DFT results

When Mg_Fe in Rb₃FeO₃ (C2/m) (1/6 substitution) is calculated with HSE, the substitution energy E_sub is 0.47 eV.
We ran MS1 on Sb_Sn (site 2 of 2) in K₃AuSn₄ (Pmmn) (1/16 substitution) (remark: doubtful: it includes the strain energy of another functional's geometry) and found that its substitution energy E_sub is 0.03 eV.
When Ti_Sn (site 2 of 2) in NbMoSn₂S₈ (Pmm2) (1/4 substitution) is calculated with r2SCAN+SOC (remark: doubtful: it includes the strain energy of another functional's geometry), the substitution energy E_sub is -3.48 eV.
When Co_Ta in Zn₃Ta₂O₈ (C2/c) (1/4 substitution) is calculated with r2SCAN+rVV10 (remark: doubtful: it includes the strain energy of another functional's geometry), the substitution energy E_sub is 8.83 eV.